DFT results

crystal & system & method & remark & result \\
\hline
bare TiN(100) & reaction Ru(EtCp)(NC4H4) → Ru(EtCp)* + NC4H4* (Ru(EtCp)(NC4H4) = (ethylcyclopentadienyl)(pyrrolyl)ruthenium), 1.16 nm² cell & rev-vdW-DF2//r2SCAN+rVV10 & not checked against measurements & energy of the adsorbed products relative to the separated reactants, with surface annealing -2.20 eV \\
amorphous HfO2 with 6.7 OH per nm² & reaction [C4H9S]* + HfCpCl3 → Cl* + [C4H9S]Hf(C5H5)Cl2 (HfCpCl3 = trichloro(cyclopentadienyl)hafnium) at a full inhibitor layer of butanethiol (bound by BuSH + OH* → C4H9S* + H2O; 3.3 per nm²), 1.19 nm² cell & rev-vdW-DF2//r2SCAN+rVV10 & not checked against measurements; in the adsorbed product the ligand only bridges to the surface; one patch of a glass that a learned potential made & E(adsorbed products) − E(separated reactants) -0.33 eV \\
amorphous SiO$_{2}$ functionalized with 4.1 Si-CH$_{3}$ groups per square nanometer & reaction Hf(NEtMe)4 → Hf(NEtMe)3* + NEtMe* (opening one of the surface's Si-O bonds; Hf(NEtMe)4 = tetrakis(ethylmethylamido)hafnium), 1.45 nm² of surface per supercell & HSE06-D3(BJ)//r2SCAN+rVV10 & not checked against measurements; may include the release of crowding strain; one patch of a glass that a learned potential made; the slab may have a lower form & energy of the adsorbed products relative to the separated reactants, with surface annealing -0.65 eV \\